First-principles data

Ti2Te2S (space group P21/m, #11) by DFT (r2SCAN) => titanium 3d density of states at the Fermi energy per eV per titanium atom 0.88, tellurium 5s density of states at the Fermi energy per eV per tellurium atom 0.005, tellurium 5p density of states at the Fermi energy per eV per tellurium atom 0.13, sulfur 3p density of states at the Fermi energy per eV per sulfur atom 0.058